1. titanium osmium iridium germanide Ti$_{2}$OsIr$_{2}$Ge$_{2}$ (I$\bar{4}$2d): r2SCAN volume per atom 15.4 Å³/atom
2. Hf16AgC12S8 (P2/m): r2SCAN magnetization M 0.00 μB/atom
3. potassium molybdenum oxide K$_{3}$Mo$_{4}$O$_{12}$ (R$\bar{3}$): r2SCAN+U mass per unit volume 3.39 g cm⁻³, decomposition energy ΔE$_{d}$ (compound minus competing phases) 19 meV atom⁻¹
4. titanium tin oxide Ti$_{8}$SnO (C222$_{1}$): r2SCAN incompressibility 121 GPa
5. potassium scandium bromide K$_{3}$ScBr$_{6}$ (C2/c): r2SCAN+rVV10 theoretical band gap 3.77 eV
6. Rb2Zn3Sn2S8 (C222): r2SCAN elastic shear modulus 24 GPa, modulus of elasticity in tension 60 GPa
7. NaCaTiNbO6 (R3): PBEsol theoretical band gap 2.80 eV
8. titanium molybdenum nitride TiMoN$_{2}$ (Pnma): PBEsol incompressibility 339 GPa
9. ordered In$_{0.25}$Al$_{0.75}$N (Pmn2$_{1}$): HSEsol theoretical band gap 4.04 eV
10. copper rhenium oxide CuReO$_{4}$ (Fd$\bar{3}$m): r2SCAN magnetization M 0.00 μB/atom
11. cubic BaF$_{2}$ (Fm$\bar{3}$m): EOM-CCSD average transition energy of the F-center absorption band at the EOM-CCSD level 2.62 eV, EOM-CCSD excitation energy of the lowest F-center sub-band 2.62 eV, F-center band splitting (EOM-CCSD) 0.00 eV
12. KCa$_{6}$O$_{6}$(O$_{2}$) (P2$_{1}$/m): r2SCAN volume per atom 14.3 Å³/atom